DFT results

According to r2SCAN with HSE06 band edges, W on N's site in Mg3WN4 [Pmn21] (site 2a at 0 0.83 0.14) (remark: further charges may be stable) has a transition level below conduction band (-2/-3) of 0.02 eV.
According to DD-RSH-CAM, titanium replacing aluminum in tetragonal MgAl$_{2}$SiN$_{4}$ [I-42m, #121] (remark: further charges may be stable) has a transition level below conduction band (+1/0) of 1.70 eV.
According to DD-RSH-CAM, an oxygen monovacancy in monoclinic CaTiGeO$_{5}$ [C2/c, #15] (site 4e at 0 0.07 0.25) (remark: further charges may be stable; By its imaginary polar vibration the perfect crystal would distort at 0 K, and these numbers are for the undistorted form) has a transition level below conduction band (+2/+1) of 1.26 eV.
At the r2SCAN+rVV10 with HSE06 band edges level, fluorine replacing oxygen in monoclinic C$_{9}$H$_{6}$CrO$_{3}$ [P2$_{1}$/m, #11] (site 4f at 0.43 0.06 0.28) shows a transition level below conduction band (0/-1) of 0.66 eV.
At the r2SCAN with HSE06 band edges level, interstitial O in Mg3V2O8 [R-3m] shows a transition level below conduction band (0/-1) of 1.26 eV.
At the r2SCAN with HSE06 band edges level, Ta on Si's site in Sr3Ta6Si4O26 [P-62m] (remark: further charges may be stable) shows a transition level below conduction band (+1/0) of 0.18 eV.
At the r2SCAN with HSE06 band edges level, Mn on Si's site in BaSi6ON8 [Imm2] (site 8e at 0.2 0.34 0.97) shows a transition level below conduction band (-2/-3) of 0.22 eV.
At the r2SCAN with HSE06 band edges level, N on O's site in YBO2Se [Cmc21] (site 4a at 0 0.03 0.08) shows a transition level below conduction band (0/-1) of 3.16 eV.
At the r2SCAN with HSE06 band edges level, F on O's site in Lu2WO6 [P212121] (site 4a at 0.09 0.84 0.03) (remark: further charges may be stable) shows a transition level below conduction band (+1/0) of 0.83 eV.
At the r2SCAN with HSE06 band edges level, a niobium monovacancy in α-NbO$_{2}$ (site 16f at 0.13 0.38 0.22) (remark: further charges may be stable; The perfect crystal gains by a distortion that a defect or a carrier set off in another calculation, so it is probably unstable at 0 K, and these numbers are for the undistorted form) shows a transition level below conduction band (+3/-1) of 0.48 eV.
At the DD-RSH-CAM level, titanium replacing aluminum in yttrium aluminum garnet (Y$_{3}$Al$_{5}$O$_{12}$) (site 16a at 0 0 0) (remark: this method failed its lab check on such levels) shows a transition level below conduction band (0/-1) of 0.77 eV.
According to r2SCAN with HSE06 band edges, a zirconium-on-strontium antisite defect in triclinic SrZr(PO$_{4}$)$_{2}$ [P-1, #2] (remark: further charges may be stable) has a transition level below conduction band (+1/0) of 0.89 eV.
According to DD-RSH-CAM, a titanium-on-strontium antisite defect in cubic Sr$_{6}$TiO$_{8}$ [Fm-3m, #225] (remark: further charges may be stable) has a transition level below conduction band (+2/+1) of 1.72 eV.
At the r2SCAN with HSE06 band edges level, tantalum replacing hafnium in ferroelectric orthorhombic HfO$_{2}$ (remark: further charges may be stable) shows a transition level below conduction band (+1/0) of 1.39 eV.
According to r2SCAN with HSE06 band edges, an oxygen monovacancy in orthorhombic Rb$_{2}$MoO$_{2}$F$_{4}$ [Ama2, #40] (remark: further charges may be stable) has a transition level below conduction band (+1/0) of 0.83 eV.
According to r2SCAN with HSE06 band edges, Fe on Ti's site in Ba4Ti3O10 [Fmm2] (site 8c at 0 0.14 0.49) has a transition level below conduction band (-1/-2) of 0.69 eV.
At the DD-RSH-CAM level, an oxygen monovacancy in fresnoite (Ba$_{2}$TiSi$_{2}$O$_{8}$) (site 2a at 0 0 0.78) (remark: further charges may be stable) shows a transition level below conduction band (+2/+1) of 3.60 eV and a transition level below conduction band (+1/0) of 2.05 eV.
According to r2SCAN with HSE06 band edges, Mo on V's site in GaVO4 [C2/m] (remark: further charges may be stable) has a transition level below conduction band (+1/0) of 0.71 eV.
At the r2SCAN with HSE06 band edges level, a titanium interstitial in triclinic HfTiO$_{4}$ [P-1, #2] (remark: further charges may be stable) shows a transition level below conduction band (+1/0) of 0.83 eV.
According to r2SCAN with HSE06 band edges, niobium replacing zirconium in tetragonal ZrO$_{2}$ [P4$_{2}$/nmc, #137] has a transition level below conduction band (+1/0) of 1.47 eV and a transition level below conduction band (0/-1) of 1.04 eV.